According to r2SCAN+rVV10, interstitial Zn in Ga4SnSb2Te in I-42m (remark: with one Ga atom pushed out of its site) has a voltage for inserting one zinc atom of -0.67 V and a relaxation volume of one Zn interstitial of 15.9 Å³. At the r2SCAN meta-GGA level, the zinc interstitial in cubic MnNi7 in Fm-3m (remark: with one Ni atom pushed out of its site) shows a voltage for inserting one zinc atom of -1.95 V and a relaxation volume of one Zn interstitial of 22.4 Å³.